Compound	Symmetry	Case	Functional	Remark	Result
cubic CrCo3	Pm-3m	-	LAK	-	DOS within ~0.2 eV of EF 1.367 states/eV per atom; avg. Fermi velocity vF 2.188 10⁵ m/s
trigonal PtPbBiO6	P312	under biaxial strain of +2.4% in the (0001) plane	SevenNet-0 (machine-learned potential)	-	cell volume per atom 15.4 Å³/atom
monoclinic K3MgCoBiO6	C2	-	r²SCAN+rVV10	-	largest local spin magnetic moment μ_spin 2.664 μ_B
Au6TaNbS8	P-4m2	-	DD-r²SCANH	-	calculated energy band gap 1.54 eV
tetragonal VW2	I4/mmm	-	LDA	-	cell volume per atom 14.4 Å³/atom
orthorhombic MgGeF4	Amm2	-	PBEsol	-	mass per unit volume 4.069 g cm⁻³; mean nearest-neighbour distance 2.213 Å; cell length a 5.308 Å; unit-cell parameter b 5.156 Å; lattice parameter c 5.156 Å; average of the 8 shortest interatomic distances from the Mg site 2.193 Å
Heusler Co2FeSi	-	uniaxial [001] strain of -1.2%	PBEsol	without LO-TO splitting	highest optical phonon frequency at Γ 332 cm-1
orthorhombic TiSiO4	Cmmm	at 15 GPa	revTPSS	-	calculated Eg^dir 1.097 eV
BaPb2F6	Immm	at 7.5 GPa	PET-OMat-S (machine-learned potential)	-	cell volume per atom 17.1 Å³/atom
cubic LiPtAl2	Fm-3m	-	r²SCAN+rVV10	-	heat of formation -0.88 eV per atom
TaAgCu2	I4/mmm	on the lattice of TaRuCu2	HSE06	-	DOS within ~0.2 eV of EF 0.534 states/eV per atom; avg. Fermi velocity vF 4.444 10⁵ m/s
Mg2Ge2PBi3	C2	-	PBEsol	without LO-TO splitting	highest optical phonon frequency at Γ 349 cm-1
monoclinic Cu2HgSnSe3Te	Cm	-	r2SCAN	-	cell length a 8.440 Å; unit-cell parameter b 8.427 Å; lattice parameter c 7.185 Å; mass per unit volume 6.468 g cm⁻³; mean nearest-neighbour distance 2.496 Å; angle β between the conventional lattice vectors a and c 125.4 °
tetragonal SrAg2P	I-4m2	-	r2SCAN	-	cell volume per atom 23.9 Å³/atom
hexagonal TiNiC	P-62m	-	r2SCAN	-	cell volume per atom 9.6 Å³/atom
monoclinic BaSrMgAs2	Cm	-	PBEsol	-	calculated energy band gap 0.96 eV
rhombohedral RbK2LaBr6	R3	-	WC	without LO-TO splitting	highest optical phonon frequency at Γ 163 cm-1
tetragonal ordered Sr0.5Ca0.5W0.5Mo0.5O4	I-4	-	mBJ	doubtful	hole effective mass (harmonic mean over directions) 2.984 mₑ
Ag2Ga2SeTe3	C2	-	r2SCAN	-	cell volume per atom 29.2 Å³/atom
monoclinic In2Al2N3Sb	Pm	-	PBEsol	-	cell volume per atom 16.5 Å³/atom
orthorhombic RbNa2AuO2	Pnnm	-	HSE06	-	calculated Eg^dir 3.482 eV
rhombohedral BaCN2	R-3m	-	GW (G₀W₀@r²SCAN)	-	calculated energy band gap 4.67 eV
LiAgGa2Te4	I-42m	-	PET-OMAD-S+D3(BJ) (machine-learned potential)	-	lowest ω_opt(Γ) (< 0 if imaginary) 42.32 cm-1
orthorhombic ordered Si0.5Ge0.125Sn0.375	Pmm2	-	rVV10	-	DOS within ~0.2 eV of EF 0.046 states/eV per atom